| formula | case | functional | remark | result |
|---|---|---|---|---|
| isolated neutral Ne–Xe atom pair | lowest electronic state found, relative to the separate atoms | scalar-relativistic Hartree-Fock | the same calculation in r2SCAN missed its lab check on noble gases' repulsion below 80 eV | interaction energy at a separation of 0.5 Å 1056.0 eV; interaction energy at a separation of 0.6 Å 618.3 eV; interaction energy at a separation of 0.7 Å 388.2 eV; interaction energy at a separation of 0.8 Å 246.0 eV; interaction energy at a separation of 0.9 Å 153.9 eV; interaction energy at a separation of 1 Å 97.65 eV |
| an isolated pair of neutral Sc and Y atoms | lowest electronic state found, relative to the separate atoms | scalar-relativistic CCSD(T) | not checked against measurements | interaction energy at a separation of 1.5 Å 17.32 eV; interaction energy at a separation of 1.6 Å 11.46 eV; interaction energy at a separation of 1.8 Å 4.441 eV; interaction energy at a separation of 2 Å 1.477 eV; interaction energy at a separation of 2.2 Å 0.391 eV |
| isolated neutral H–Hg atom pair | lowest electronic state found, relative to the separate atoms | scalar-relativistic r²SCAN | not checked against measurements | interaction energy at a separation of 0.07 Å 8614.1 eV; interaction energy at a separation of 0.1 Å 4900.3 eV; interaction energy at a separation of 0.125 Å 3344.5 eV; interaction energy at a separation of 0.15 Å 2384.2 eV; interaction energy at a separation of 0.2 Å 1324.5 eV; interaction energy at a separation of 0.25 Å 813.7 eV |
| isolated neutral Ti–Y atom pair | lowest electronic state found, relative to the separate atoms | scalar-relativistic LDA | not checked against measurements | interaction energy at a separation of 0.6 Å 845.2 eV; interaction energy at a separation of 0.7 Å 509.1 eV; interaction energy at a separation of 0.8 Å 309.6 eV; interaction energy at a separation of 0.9 Å 188.7 eV; interaction energy at a separation of 1 Å 119.0 eV; interaction energy at a separation of 1.1 Å 74.93 eV |
| isolated neutral H–Fe atom pair | lowest electronic state found, relative to the separate atoms | scalar-relativistic CCSD(T) | not checked against measurements | interaction energy at a separation of 0.25 Å 394.6 eV; interaction energy at a separation of 0.3 Å 259.5 eV; interaction energy at a separation of 0.35 Å 175.1 eV; interaction energy at a separation of 0.4 Å 121.0 eV; interaction energy at a separation of 0.45 Å 85.40 eV; interaction energy at a separation of 0.5 Å 61.51 eV |
| isolated neutral Mg–Xe atom pair | lowest electronic state found, relative to the separate atoms | scalar-relativistic PBE0 | not checked against measurements | interaction energy at a separation of 0.5 Å 1233.8 eV; interaction energy at a separation of 0.6 Å 734.4 eV; interaction energy at a separation of 0.7 Å 456.2 eV; interaction energy at a separation of 0.8 Å 284.4 eV; interaction energy at a separation of 0.9 Å 182.1 eV; interaction energy at a separation of 1 Å 121.5 eV |
| isolated neutral Sn–Sb atom pair | lowest electronic state found, relative to the separate atoms | scalar-relativistic LDA | not checked against measurements | interaction energy at a separation of 0.35 Å 9369.4 eV; interaction energy at a separation of 0.4 Å 6531.8 eV; interaction energy at a separation of 0.45 Å 4746.3 eV; interaction energy at a separation of 0.5 Å 3524.1 eV; interaction energy at a separation of 0.6 Å 1996.2 eV; interaction energy at a separation of 0.7 Å 1161.6 eV |
| an isolated pair of neutral B and Zn atoms | lowest electronic state found, relative to the separate atoms | scalar-relativistic ωB97M-V | not checked against measurements | interaction energy at a separation of 0.8 Å 62.29 eV; interaction energy at a separation of 0.9 Å 39.58 eV; interaction energy at a separation of 1 Å 25.91 eV; interaction energy at a separation of 1.1 Å 17.14 eV; interaction energy at a separation of 1.2 Å 11.31 eV; interaction energy at a separation of 1.3 Å 7.398 eV |
| isolated neutral Mg–Ta atom pair | lowest electronic state found, relative to the separate atoms | scalar-relativistic r²SCAN | not checked against measurements; lacks spin-orbit coupling, which matters here | interaction energy at a separation of 0.9 Å 161.5 eV; interaction energy at a separation of 1 Å 107.1 eV; interaction energy at a separation of 1.1 Å 70.87 eV; interaction energy at a separation of 1.2 Å 47.07 eV; interaction energy at a separation of 1.3 Å 31.74 eV; interaction energy at a separation of 1.4 Å 21.65 eV |
| isolated neutral Rb–Os atom pair | lowest electronic state found, relative to the separate atoms | scalar-relativistic PBE0 | not checked against measurements; lacks spin-orbit coupling, which matters here | interaction energy at a separation of 1.1 Å 143.7 eV; interaction energy at a separation of 1.2 Å 91.42 eV; interaction energy at a separation of 1.3 Å 58.66 eV; interaction energy at a separation of 1.4 Å 37.76 eV; interaction energy at a separation of 1.5 Å 24.08 eV; interaction energy at a separation of 1.6 Å 15.02 eV |
| isolated neutral Be–V atom pair | lowest electronic state found, relative to the separate atoms | scalar-relativistic ωB97M-V | not checked against measurements | interaction energy at a separation of 0.3 Å 887.2 eV; interaction energy at a separation of 0.35 Å 608.3 eV; interaction energy at a separation of 0.4 Å 433.1 eV; interaction energy at a separation of 0.45 Å 319.1 eV; interaction energy at a separation of 0.5 Å 241.7 eV; interaction energy at a separation of 0.6 Å 144.6 eV |
| isolated neutral Cl–Tc atom pair | lowest electronic state found, relative to the separate atoms | scalar-relativistic PBE0 | not checked against measurements | interaction energy at a separation of 0.6 Å 767.4 eV; interaction energy at a separation of 0.7 Å 468.1 eV; interaction energy at a separation of 0.8 Å 291.0 eV; interaction energy at a separation of 0.9 Å 177.7 eV; interaction energy at a separation of 1 Å 109.2 eV; interaction energy at a separation of 1.1 Å 68.78 eV |
| an isolated pair of neutral Kr and Mo atoms | lowest electronic state found, relative to the separate atoms | scalar-relativistic CCSD(T) | not checked against measurements | interaction energy at a separation of 3 Å 0.145 eV; interaction energy at a separation of 3.25 Å 0.054 eV; interaction energy at a separation of 3.5 Å 0.011 eV |
| isolated neutral Kr–I atom pair | lowest electronic state found, relative to the separate atoms | scalar-relativistic CCSD(T) | not checked against measurements | interaction energy at a separation of 2.6 Å 1.102 eV; interaction energy at a separation of 2.8 Å 0.535 eV; interaction energy at a separation of 3 Å 0.247 eV; interaction energy at a separation of 3.25 Å 0.078 eV; interaction energy at a separation of 3.5 Å 0.010 eV |
| isolated neutral Sc–Cr atom pair | lowest electronic state found, relative to the separate atoms | scalar-relativistic r²SCAN | not checked against measurements | interaction energy at a separation of 0.5 Å 966.9 eV; interaction energy at a separation of 0.6 Å 532.1 eV; interaction energy at a separation of 0.7 Å 286.7 eV; interaction energy at a separation of 0.8 Å 164.4 eV; interaction energy at a separation of 0.9 Å 100.3 eV; interaction energy at a separation of 1 Å 60.67 eV |
| isolated neutral Y–Tc atom pair | lowest electronic state found, relative to the separate atoms | scalar-relativistic LDA | not checked against measurements | interaction energy at a separation of 0.3 Å 10120.7 eV; interaction energy at a separation of 0.35 Å 6831.6 eV; interaction energy at a separation of 0.4 Å 4861.3 eV; interaction energy at a separation of 0.45 Å 3426.8 eV; interaction energy at a separation of 0.5 Å 2451.0 eV; interaction energy at a separation of 0.6 Å 1361.1 eV |
| an isolated pair of neutral Se and Ta atoms | lowest electronic state found, relative to the separate atoms | scalar-relativistic PBE0 | not checked against measurements; lacks spin-orbit coupling, which matters here | interaction energy at a separation of 1 Å 192.7 eV; interaction energy at a separation of 1.1 Å 122.9 eV; interaction energy at a separation of 1.2 Å 79.29 eV; interaction energy at a separation of 1.3 Å 50.50 eV; interaction energy at a separation of 1.4 Å 31.45 eV; interaction energy at a separation of 1.5 Å 18.39 eV |
| isolated neutral Ar–K atom pair | lowest electronic state found, relative to the separate atoms | scalar-relativistic ωB97M-V | not checked against measurements | interaction energy at a separation of 1 Å 96.30 eV; interaction energy at a separation of 1.1 Å 67.56 eV; interaction energy at a separation of 1.2 Å 49.77 eV; interaction energy at a separation of 1.3 Å 37.74 eV; interaction energy at a separation of 1.4 Å 27.87 eV; interaction energy at a separation of 1.5 Å 20.52 eV |
| an isolated pair of neutral Sc and Ba atoms | lowest electronic state found, relative to the separate atoms | scalar-relativistic LDA | not checked against measurements | interaction energy at a separation of 2 Å 2.556 eV; interaction energy at a separation of 2.2 Å 0.417 eV; interaction energy at a separation of 2.4 Å -0.555 eV; interaction energy at a separation of 2.6 Å -0.987 eV |
| isolated neutral Be–N atom pair | lowest electronic state found, relative to the separate atoms | scalar-relativistic ωB97M-V | not checked against measurements | interaction energy at a separation of 0.6 Å 54.46 eV; interaction energy at a separation of 0.7 Å 35.20 eV; interaction energy at a separation of 0.8 Å 21.01 eV; interaction energy at a separation of 0.9 Å 11.09 eV; interaction energy at a separation of 1 Å 5.092 eV; interaction energy at a separation of 1.1 Å 1.711 eV |
| isolated neutral H–La atom pair | lowest electronic state found, relative to the separate atoms | scalar-relativistic Hartree-Fock | not checked against measurements | interaction energy at a separation of 0.05 Å 10550.5 eV; interaction energy at a separation of 0.07 Å 6581.3 eV; interaction energy at a separation of 0.1 Å 3819.8 eV; interaction energy at a separation of 0.125 Å 2654.4 eV; interaction energy at a separation of 0.15 Å 1951.4 eV; interaction energy at a separation of 0.2 Å 1169.1 eV |
| an isolated pair of neutral Ca and Lu atoms | lowest electronic state found, relative to the separate atoms | scalar-relativistic MP2 | not checked against measurements | interaction energy at a separation of 0.45 Å 2596.7 eV; interaction energy at a separation of 0.5 Å 1846.9 eV; interaction energy at a separation of 0.6 Å 1005.1 eV; interaction energy at a separation of 0.7 Å 587.1 eV; interaction energy at a separation of 0.8 Å 351.6 eV; interaction energy at a separation of 0.9 Å 214.5 eV |
| isolated neutral N–Mo atom pair | lowest electronic state found, relative to the separate atoms | scalar-relativistic Hartree-Fock | not checked against measurements | interaction energy at a separation of 0.15 Å 9692.1 eV; interaction energy at a separation of 0.2 Å 5710.6 eV; interaction energy at a separation of 0.25 Å 3635.3 eV; interaction energy at a separation of 0.3 Å 2389.4 eV; interaction energy at a separation of 0.35 Å 1624.8 eV; interaction energy at a separation of 0.4 Å 1143.1 eV |
| isolated neutral Cd–Sn atom pair | lowest electronic state found, relative to the separate atoms | scalar-relativistic r²SCAN | not checked against measurements | interaction energy at a separation of 0.35 Å 9056.8 eV; interaction energy at a separation of 0.4 Å 6272.4 eV; interaction energy at a separation of 0.45 Å 4549.7 eV; interaction energy at a separation of 0.5 Å 3392.0 eV; interaction energy at a separation of 0.6 Å 1932.1 eV; interaction energy at a separation of 0.7 Å 1113.3 eV |